Simulation summary

1. ScCoC (space group C2/m, monoclinic): r²SCAN plasma frequency ωp 3.35 eV, √⟨v_F²⟩ 3.82 ×10⁵ m/s, resistivity–mean free path product (ρλ) 17.0 ×10⁻¹⁶ Ω m², lowest Drude plasma frequency 2.27 eV, plasma frequency along the direction where it is highest 4.43 eV, resistivity scaling figure of merit ρλ for the best axis 10.1 ×10⁻¹⁶ Ω m²
2. Fr2CaZn3F12 (space group R-3m, rhombohedral): r²SCAN Zn–F nearest-neighbor distance 1.92 Å, Ca–F nearest-neighbor distance 2.25 Å, Fr–F nearest-neighbor distance 3.15 Å